| formula | symmetry | case | functional | result |
|---|---|---|---|---|
| Co2Be | I4/mmm | (102) surface | r2SCAN meta-GGA | electron work function 4.88 eV |
| tetragonal Be3HgO4 | I-42m | - | r2SCAN+rVV10 | crystallographic density Dx 6.79 g/cm³; E_hull (compound itself excluded from the hull) 297 meV atom⁻¹; cohesive energy of the solid 5.06 eV/atom |